SiO2 on 4H-SiC(11-20), O vacancy with added H (charge -1; 0.8 Å into the amorphous SiO2 from the interface; nearest its centre are O at 1.2 Å, Si at 1.3 Å and H at 1.3 Å) in a stack by PBEsol on HSE06 geometries (remark: atoms' shifts narrowly missed their lab check; one small model of the interface; its carriers may lie in a trap of the stack's own; the passivant doesn't stay bonded at the defect) => initial-state C 1s binding energy shift due to the defect, for a single atom 2.8 Å from the defect centre -0.46 eV, initial-state Si 2p binding energy shift due to the defect, for a single atom 3.0 Å from the defect centre -0.71 eV, initial-state C 1s binding energy shift due to the defect, for a single atom 3.1 Å from the defect centre -0.58 eV, initial-state Si 2p binding energy shift due to the defect, for a single atom 3.2 Å from the defect centre -0.91 eV, initial-state C 1s binding energy shift due to the defect, for a single atom 3.3 Å from the defect centre -0.18 eV, initial-state O 1s binding energy shift due to the defect, for a single atom 3.8 Å from the defect centre -0.25 eV